DFT (PBEsol) run on monoclinic AgBaSbSe3 (P2_1/m) (remark: doubtful) finished: orientationally averaged electronic relative permittivity εr,∞ = 11.12, static refractive index n(0) averaged over directions = 3.335
DFT (r2SCAN) run on tetragonal LuLiS2 (I4_1/amd) finished: ΔHf = -2.11 eV/atom
MACE-MPA-0 (machine-learned potential) run on TiNbCN (C2/m), (110) surface, 7.8 Å film finished: surface energy = 2.21 J/m2
DFT (r2SCAN) run on tetragonal VRbCsF2Br4 (I-4m2) finished: magnetic moment per atom = 0.11 μ_B/atom
DFT (r2SCAN) run on Co, (0001) film, about 10 Å thick finished: magnetic moment per atom = 1.83 μ_B/atom
hybrid DFT (HSE06) run on (111) cubic titanium trialuminide surface, 6.8 Å thick finished: workfunction = 4.54 eV
r2SCAN+SOC run on rhombohedral Al3RhCa2 (R-3m) finished: near-Fermi-level density of states (DOS, window half-width ≈ 0.4 eV) = 0.474 states/eV per atom
SevenNet-l3i5+D3(BJ) (machine-learned potential) run on tetragonal SnAl2MgAs4 (I-42m) finished: mean atomic volume = 25.1 Å3/atom
TM run on Ni3Ge (P63/mmc), neutral Ni-on-Ge antisite, 24-atom cell, Ni-rich (remark: doubtful: it includes the strain energy of another functional's geometry) finished: formation enthalpy = 0.41 eV
hybrid DFT (HSE06) run on Ti4In3 (P63/m) finished: near-Fermi-level density of states (DOS, window half-width ≈ 0.4 eV) = 0.597 states/eV per atom
r2SCAN-L run on Hf6N2O (P-31m), neutral Hf vacancy, 27-atom cell finished: near-Fermi-level density of states (DOS, window half-width ≈ 0.4 eV) = 0.614 states/eV per atom
PET-OMat-S (machine-learned potential) run on (100) tetragonal Sn2SiGe3 surface (I-4m2), H-capped slab of thickness 4.2 Å finished: surface energy referenced to the bulk and molecular H2 = 0.249 J/m2
DFT (PBEsol) run on Cs2HOCl, (010) surface slab, thickness t ≈ 9 Å (ordered-cell indices), K substitution at the outermost Cs sites finished: calculated electronic band gap = 3.36 eV
r2SCAN+SOC run on TaPt (Pmma), neutral Ta vacancy (site 2 of 2), 24-atom cell finished: near-Fermi-level density of states (DOS, window half-width ≈ 0.4 eV) = 0.575 states/eV per atom
DFT (PBEsol) run on La2Sc2Sb2P (I4/mmm), (100) surface, 4.8 Å film finished: workfunction = 3.04 eV
DFT (PBEsol) run on (10-11) trigonal CoIr surface (P-3m1), 8.8 Å thick finished: surface energy = 3.10 J/m2
DFT (PBEsol) run on tetragonal CuUPO (P4/nmm), Ni on the Cu site, 1 out of 8 finished: near-Fermi-level density of states (DOS, window half-width ≈ 0.4 eV) = 1.172 states/eV per atom, spin polarization ratio near the Fermi energy = 82.59 %, total magnetic moment per cell = 14.77 Bohr magnetons, maximum spin magnetic moment on a single atom = 1.478 Bohr magnetons
hybrid DFT (HSE06) run on cubic PdLaSi (P2_13), Ba on the La site, 12.5% Ba-doped finished: near-Fermi-level density of states (DOS, window half-width ≈ 0.4 eV) = 0.413 states/eV per atom
DFT (r2SCAN) run on (100) orthorhombic Bi2SnAu surface (Pmmn), 3.9 Å thick finished: surface energy = 0.37 J/m2
DFT (PBEsol) run on tetragonal Al3Pt4Ca2Si (P-4m2), neutral Ca antisite on the Pt site (site 1 of 3), simulation box of 30 atoms finished: near-Fermi-level density of states (DOS, window half-width ≈ 0.4 eV) = 0.465 states/eV per atom
SOGGA run on (10-10) hexagonal Sn2RhLa6 surface (P-62m), 7.3 Å thick finished: near-Fermi-level density of states (DOS, window half-width ≈ 0.2 eV) = 1.191 states/eV per atom
DFT (r2SCAN) run on (110) cubic CrMo surface (Pm-3m), 8.4 Å thick finished: near-Fermi-level density of states (DOS, window half-width ≈ 0.2 eV) = 1.016 states/eV per atom
PBEsol0 run on HgZn3Te4 (P1), Se substituting for Te (site 4 of 4), 1 in 16 finished: calculated largest energy gap near the Fermi level = 2.028 eV, calculated energy gap between occupied and unoccupied states = 2.028 eV
r2SCAN+SOC run on (100) tetragonal Au2RhY surface (I-4m2), 12.5 Å thick (remark: doubtful: it includes the strain energy of another functional's geometry) finished: surface energy = 1.44 J/m2
PBEsol+DMFT run on tetragonal NiCuTl2F6 (P4/mmm) (remark: not the ground state) finished: maximum dynamically screened moment of a d shell in the paramagnetic state = 1.932 Bohr magnetons, instantaneous d-shell moment (maximum over sites) = 1.950 Bohr magnetons
PET-OMat-S (machine-learned potential) run on Mn2FePtNi4Pd4 (P1) finished: bulk modulus B0 = 157 GPa
DFT (r2SCAN) run on manganese(IV) oxide (MnO2), (001) surface slab, approximately 10 Å thick, with Se on the outermost O sites finished: magnetic moment per atom = 1.05 μ_B/atom
DFT (PBEsol) run on tetragonal CoMo4Ta5 (P4/mmm) finished: lowest q = 0 optical phonon frequency ν_opt (minus sign if imaginary) = 42.32 1/cm
SCAN+rVV10 run on orthorhombic WTa2HfSi2 (Fmm2) finished: near-Fermi-level density of states (DOS, window half-width ≈ 0.4 eV) = 0.564 states/eV per atom
Stillinger-Weber (force field) run on rhombohedral ZnCd3S3Te (R3m) finished: second-order elastic constant C44 = 32.40 GPa, νH = 0.267, polycrystalline longitudinal elastic wave velocity vl = 4.592 km s⁻¹, polycrystalline transverse sound velocity = 2.590 km s⁻¹, Debye temperature ΘD from the average sound velocity = 290.9 K
DFT (PBEsol) run on rhombohedral IrBa (R-3m) (remark: doubtful) finished: spin polarization ratio near the Fermi energy = 6.22 %
vdW-DF2 run on MnNi5 (Cmmm), (100) surface, 3.5 Å film finished: magnetic moment per atom = 1.21 μ_B/atom